Calculated properties

compound  symmetry  case  theory  remark  result
isolated Si adatom on Ru(0001)  -  -  r2SCAN+rVV10  this method missed its lab check on barriers  hopping barrier along the easiest diffusion direction 0.377 eV
amorphous Si3N4 with surface densities of 4.3 NH2 and 4.3 NH per nm²  -  reaction N-H* + MoCp2H2 → N-MoH(C5H5)2* + H2 (MoCp2H2 = bis(cyclopentadienyl)dihydridomolybdenum) at a full inhibitor layer of acetylacetone (enol) (bound by Hacac + NH2* → C5H7O2* + NH3; 3.4 per nm²), less one molecule per cell,, 10 Pa gas pressure, 1.16 nm² cell  transition-state theory on r2SCAN+rVV10  not checked against measurements; a spectator ligand has slipped on or left its metal; an unconfirmed saddle; its edge-sharing tetrahedra may be unusually reactive; one patch of a glass that a learned potential made; the slab has a lower form; with estimated vibrations  log10 of the first-order pre-exponential factor for reaction of the adsorbed species in s⁻¹ at 250 °C 11.5; log10 of the rate constant from the adsorbed state in s⁻¹ at 250 °C -20.0
a-HfO2 with an OH site density of 6.7 sites/nm²  -  tetrakis(ethylmethylamido)hafnium adsorbed on a full inhibitor layer of (dimethylamino)trimethylsilane (bound by SiMe3(NMe2) + H* → SiC3H9* + C2H7N; 2.5 per nm²), less one molecule per cell,, in-plane cell area 1.19 nm²  transition-state theory on r2SCAN+rVV10  not checked against measurements; crowded by its periodic images; one patch of a glass that a learned potential made; with estimated vibrations  Arrhenius activation energy of molecular desorption at 250 °C 1.10 eV; log10 of the desorption prefactor of the molecularly adsorbed species in s⁻¹ at 250 °C 20.4; log10 of the molecular desorption rate constant in s⁻¹ at 150 °C 7.4; log10 of the molecular desorption rate constant in s⁻¹ at 250 °C 9.9; log10 of the molecular desorption rate constant in s⁻¹ at 350 °C 11.6
4H-SiC  P63mc  Ti on Si's site next to interstitial C, 4H polytype, charge -2, Cs symmetry, local vibrational mode: the highest of 2, mainly a stretch of C-C  PBEsol at r2SCAN's lattice  -  harmonic frequency ω 1326 cm^-1
the reaction Ir(CH2CHCH2)* → Ir(CH2CHCH)* + H* on Al/Ir-terminated IrAl(110)  -  -  r2SCAN+rVV10//rev-vdW-DF2  this method puts whole depositions too far uphill  reaction energy with each species adsorbed separately -0.18 eV
2H-tungsten(IV) sulfide  P63/mmc  C interstitial defect (C_{i})  DD-RSH-CAM  a lower state may be missing; this method missed its lab check on levels  PL FWHM (300 K, electron capture, initial charge 0) 0.39 eV
180° ferroelectric domain wall parallel to (010) in the polar orthorhombic (Pca2_1) phase of ZrO2  -  with the tetragonal pattern reversed and the polar layers in register, which is locally Pbca, strained across the polar axis by 0% along a and +1.5% along b  r2SCAN+rVV10  -  mean bond length dav of Zr away from the domain wall 2.167 Å; average length of the bonds formed by Zr at the domain boundary 2.165 Å; average Zr bond length in the activated state for wall propagation 2.156 Å
single gas-phase pair of neutral H and Xe atoms  -  lowest-energy state found, zero impact parameter, as a function of c.m. collision energy  scalar-relativistic r2SCAN  not checked against measurements  distance of closest approach at 1 eV 1.783 Å; distance of closest approach at 3 eV 1.449 Å; distance of closest approach at 10 eV 1.113 Å; distance of closest approach at 30 eV 0.839 Å; distance of closest approach at 100 eV 0.568 Å; distance of closest approach at 300 eV 0.3684 Å
Pd2 cluster adsorbed on the bare TiN(111) surface with Ti termination  -  lowest-energy isomer identified, without surface reaction  r2SCAN+rVV10  this method missed its lab check; the program warned about an electronic state; the slab's magnetism may be an artefact; this method wrongly makes the bulk metal magnetic  formation energy per atom with respect to bulk metal -0.63 eV
amorphous In-Zn oxide (In:Zn = 1:1)  -  In atom (neighbours O at 2.12, 2.12, 2.13 and 2.24 Å; nearest metal Zn at 3.02 Å; 2.12 Å from the defect) with the most spin in its sphere at an O vacancy (charge +1; the missing O was bonded to 4 In; nearest metals In at 2.1 Å, In at 2.3 Å, In at 2.4 Å, In at 2.4 Å and Zn at 3.3 Å)  LAK on r2SCAN geometries  a learned potential made the glass; it may ionize in a larger cell; this form is never the stable one in HSE06  s-projected atomic spin population (PAW sphere) 0.063 electrons; p component of the local spin magnetization in the PAW sphere 0.039 electrons; local d spin magnetization in the PAW sphere 0.003 electrons
amorphous Ga-Zn-O with Ga:Zn = 1:1  -  O atom (bonded to 2 Ga and 1 Zn; 2.28 Å from the defect) at interstitial H (charge +1; as a hydroxyl; nearest metals Ga at 2.4 Å, Ga at 2.4 Å, Ga at 2.9 Å, Ga at 3.1 Å and Ga at 3.7 Å)  r²SCAN  such values missed their lab check; a learned potential made the glass  ¹⁷O QCC (C_Q) 4.22 MHz; ηQ 0.28
bcc Mo(110) / one sheet of graphene / bcc Mo(110) junction  -  bottom first, surface-cell ratio 6:8:6, strained no more than 2.3%, each crystal rotated 7° then 7° from the previous one measured between close-packed rows, zigzag rows of the sheet  rev-vdW-DF2  the same calculation in r2SCAN missed its lab check; an idealized interface; a layer is distorted or partly rebuilt  work of adhesion (between the graphene and the upper Mo) 1.32 J/m²